Computed values

Within PBEsol, Y<sub>2</sub>MnFe<sub>2</sub>Si<sub>5</sub> (P4/mnc) is found to have an average volume per atom of 14.4 Å³ per atom.
Within PBE, NaLaB<sub>8</sub> (Cmmm) is found to have a bulk modulus B<sub>0</sub> of 145 GPa.
L12 TaRh<sub>3</sub> was studied in r2SCAN, where its ρ<sub>calc</sub> equals 14.10 g/cm³ and its N(E<sub>F</sub>) equals 0.466 per eV per atom.
Within r2SCAN, Sr<sub>2</sub>HfReO<sub>6</sub> (I4/m) is found to have a calculated electronic band gap of 0.91 eV.
iron(II) chloride (C2/m) was studied in r2SCAN+U+rVV10, where its calculated minimum direct energy gap equals 2.64 eV.
Mn<sub>5</sub>F<sub>12</sub> (C2/m) was studied in r2SCAN, where its formation energy from the elements equals -2.85 eV atom⁻¹.
Within r2SCAN+rVV10, Sb2SeBr (R-3m) is found to have an average volume per atom of 31.2 Å³ per atom.
Within PBE, Ti<sub>3</sub>NbH<sub>6</sub> (R-3m) is found to have a magnetic moment per atom of 0.05 μ_B/atom.